Simulation summary

[r2SCAN+rVV10] a free-standing (001) film of 6 cation layers cut from polar orthorhombic (Pca21) Hf0.5Zr0.5O2, polar axis c, Hf and Zr in alternate planes, 1×2 cell, with 2 × (OH⁻ added on the positive face and H⁺ added on the negative face), doped with 1 Ti for Hf per 53 Å² cell, dopants in the outermost cation layer at the polarization's negative face (remark: not checked against measurements): solution energy relative to rutile TiO₂ and monoclinic HfO₂ = -0.394 eV per Ti
[LDA on r2SCAN+rVV10 geometries] isolated slab with 6 metal-atom layers built from bulk P42/nmc HfO₂ in the (101) orientation, indexed on a 3.6 × 3.6 × 5.2 Å cell, bare, doped with 1 Ti for Hf per 45 Å² cell, dopants in the outermost cation layer (remark: not checked against measurements; includes the doped film's leaving its phase): solution energy relative to rutile TiO₂ and monoclinic HfO₂ = -0.303 eV per Ti, doping-induced change in the vacuum level difference (dopant-side surface minus opposite surface) = 2.18 eV